Computed values

formula & space group & system & lab value & functional & result \\
\hline
Ag2ZrCl6 & R-3 & (0001) surface, 11.7 Å film & - & HSE12s & calculated minimum direct band gap 4.270 eV \\
Na₂HgSnSe₄(100) surface & I4̄, no. 82 & 6.7 Å thick film & - & DFT (r2SCAN) & calculated minimum direct band gap 2.490 eV \\
InAlSb₂(112̄0) surface & R3m, no. 160 & 11.2 Å thick film & - & HSE06@PBE & calculated minimum direct band gap 1.240 eV \\
Fr2TaOCl5 & I4mm & (100) surface, 10.6 Å film & - & hybrid DFT (HSE06) & calculated minimum direct band gap 4.002 eV \\
Al₂SbBi & - & (110)-oriented film, approximately 9 Å thick & - & DFT (r2SCAN) & calculated minimum direct band gap 1.387 eV \\
magnesium zirconium trioxide(0001) surface & R3̄, no. 148 & 9.4 Å thick film & - & r2SCAN+D3(BJ)-ATM & calculated minimum direct band gap 4.789 eV \\
Cs₂AgCuBr₆ & I4/mmm, no. 139 & - & - & hybrid DFT (HSE06) & calculated minimum direct band gap 0.854 eV \\
Ba2Zn2PAsO & Cm & (010) surface, 6.1 Å film & - & hybrid DFT (HSE06) & calculated minimum direct band gap 1.489 eV \\
SrPb₄Se₅(010) surface & Immm, no. 71 & 12.2 Å thick film & - & SCAN+rVV10 & calculated minimum direct band gap 1.354 eV \\
AuAlS₂(001) surface & C2/c, no. 15 & 5.8 Å thick film & - & DFT (r2SCAN) & calculated minimum direct band gap 2.477 eV \\
Zr2TiS4Se2 & Cm & sheet, 2 layers & - & HSE06+D3(BJ) & calculated minimum direct band gap 1.306 eV \\
K4InBr5 & I4/m & (001) surface, 13.1 Å film & - & HISS & calculated minimum direct band gap 4.566 eV \\
BeGeN₂ & - & (110)-oriented film, approximately 7 Å thick, indexed in the ordered unit cell, with Ca on the outermost Be sites & - & hybrid DFT (HSE06) & calculated minimum direct band gap 1.987 eV \\
LiAuP₂ & C2/m, no. 12 & - & - & r2SCAN+SOC & calculated minimum direct band gap 1.504 eV \\
Na5HCl4 & I4/mmm & (100) surface, 5.9 Å film & - & hybrid DFT (HSE06) & calculated minimum direct band gap 4.274 eV \\
Tl2HgSiTe4 & I-42m & - & - & hybrid DFT (HSE06) & calculated minimum direct band gap 0.859 eV; harmonic mean of the directional hole effective masses 0.377 mₑ \\
Ga₄Se₃S & Pmc2₁, no. 26 & freestanding sheet, 2-layer & - & r2SCAN-L & calculated minimum direct band gap 2.005 eV \\
GaAlNAs(100) surface & Pmn2₁, no. 31 & 8.7 Å thick film & - & HISS & calculated minimum direct band gap 2.429 eV \\
Mg₂Zn₃S₄Se & Imm2, no. 44 & - & - & HISS & calculated minimum direct band gap 3.827 eV \\
chalcopyrite InGaAs₂(110) surface & - & 12.5 Å thick film & bulk Ga0.5In0.5As (alloy, F-43m): band gap 0.75 eV & hybrid DFT (HSE06) & calculated minimum direct band gap 1.406 eV \\
Mo3S2SeTe3 & Cm & - & - & HISS & calculated minimum direct band gap 1.753 eV \\
ZrSnTe₄(110) surface & Imma, no. 74 & 11.2 Å thick film & - & hybrid DFT (HSE06) & calculated minimum direct band gap 0.520 eV \\
Hg₃Zn₂Se₂Te₃(010) surface & Cm, no. 8 & 8.7 Å thick film & - & DFT (PBEsol) & calculated minimum direct band gap 0.934 eV \\
USeO₅ & P2₁/m, no. 11 & - & - & HSE06+D3(BJ) & calculated minimum direct band gap 4.130 eV; harmonic mean of the directional hole effective masses 2.758 mₑ \\
KZrSe₂F(010) surface & P2₁/m, no. 11 & 7.7 Å thick film & - & HISS & calculated minimum direct band gap 3.276 eV \\
Rb₂PdO₂ & Cmc2₁, no. 36 & - & - & DFT (PBEsol) & calculated minimum direct band gap 1.188 eV \\
Ge₆TeSe₅ & Cm, no. 8 & - & - & DFT (r2SCAN) & calculated minimum direct band gap 0.720 eV \\
Cd₃S₂Te(100) surface & Imm2, no. 44 & 4.3 Å thick film & - & HISS+SOC & calculated minimum direct band gap 3.312 eV \\
W2SnS5Te & Cm & - & - & vdW-DF-C09 & calculated minimum direct band gap 0.670 eV \\
Pb₃SeTe₂(001) surface & Immm, no. 71 & 20.1 Å thick film & - & LAK & calculated minimum direct band gap 0.847 eV \\
SrAuSbTe3 & P21/m & (010) surface, 8.8 Å film & - & hybrid DFT (HSE06) & calculated minimum direct band gap 1.380 eV \\
Y₂ScN₃(112̄0) surface & P3̄m1, no. 164 & 10.0 Å thick film & - & hybrid DFT (HSE06) & calculated minimum direct band gap 1.722 eV \\